Calculated properties

* clean (100)-oriented TiN surface, reaction MoOCl4 → MoOCl3* + Cl*, A = 1.16 nm² per cell: r2SCAN+rVV10 (remark: other bonds change too) QTAIM charge of the reacting Ti atom at the transition state 1.79 e, QTAIM charge of the reacting Mo atom at the transition state 1.56 e, QTAIM charge of the reacting Cl atom at the transition state -0.68 e